Ni2Cu7 [P-31m]
functional: PET-OMat-S (machine-learned potential)
mean atomic volume: 11.5 Å³ per atom

orthorhombic GaPtSc [Pnma, #62], Zr_Sc, 1 of 8 replaced
functional: OFR2
remark: doubtful: it includes the strain energy of another functional's geometry
energy of substitution: 0.40 eV

monoclinic Zn3Pd8 [C2/m, #12]
functional: MS-B86bl
remark: doubtful: it includes the strain energy of another functional's geometry
ΔEf: -0.34 eV per atom

orthorhombic Pt3Ni3Co4 [Cmmm, #65]
functional: PET-OMat-S (machine-learned potential)
ΔEf: -0.09 eV per atom

tetragonal Ni5ZrSc4 (101) surface [P4/mmm, #123], 12.2 Å thick film
functional: DFT-r2SCAN
surface formation energy: 1.93 J m⁻²

thortveitite-type calcium pyroarsenate, P_As, 1 of 6 replaced
functional: DFT-r2SCAN
remark: doubtful: two programs disagree under PBEsol
energy of substitution: -3.86 eV

tetragonal SnCo4Sc5 [P4/mmm, #123]
functional: DFT-r2SCAN
remark: doubtful: it relaxed to a cell whose proportions differ from the given one's by over 8%
bulk elastic modulus: 93 GPa

rhombohedral BiScSr2O6 (11-20) surface [R-3, #148], 11.6 Å thick film
functional: vdW-DF
electron affinity: 4.37 eV

cubic Ba2P (001) surface [Fd-3m, #227], 9.8 Å thick film
functional: DFT-r2SCAN
avg. NN distance rNN: 3.133 Å
slab thickness between the outermost nuclei: 6.992 Å
shortest interatomic distance d_min: 3.089 Å

tetragonal CoNa3O2 (100) surface [P42/mnm, #136], 4.6 Å thick film
functional: DFT-HSE06
electron affinity: 1.21 eV

rhombohedral AlCu2Co (11-20) surface [R3m, #160], 6.5 Å thick film
functional: DFT-PBEsol
WF: 4.40 eV

monoclinic AuBa8N2 [C2/m, #12]
functional: DFT-PBEsol
density of states within about 0.4 eV of the Fermi energy: 0.936 states/eV per atom
GH: 2.84 GPa
Young's modulus E in the Hill approximation: 7.65 GPa
polycrystalline Poisson's ratio ν (Hill average): 0.345